Simulation summary

Compound & Symmetry & Theory & Result \\
\hline
AuY4PSe2 & P2/m & r2SCAN & electric field gradient (EFG) Vzz at phosphorus nuclei 0.67 ×10²¹ V/m²; EFG asymmetry parameter η at the P site 0.20 \\
CrBiO4F & C2/m & r2SCAN & electric field gradient (EFG) Vzz at bismuth nuclei -8.06 ×10²¹ V/m²; EFG asymmetry parameter η at the Bi site 0.70; magnitude of the Bi quadrupole coupling constant 82.3 MHz; position of the highest-frequency peak in the bismuth NQR spectrum 13.2 MHz; electric field gradient (EFG) Vzz at chromium nuclei 2.31 ×10²¹ V/m²; EFG asymmetry parameter η at the Cr site 0.41 \\